Calculated properties

Calculations on ordered K0.5Rb1.5NiO2 [Amm2] with HSE06 (remark: doubtful: it includes the strain energy of another functional's geometry) yield a formation energy referenced to the I4/mmm phases of Rb2NiO2 and K2NiO2 of 5.699 meV/atom.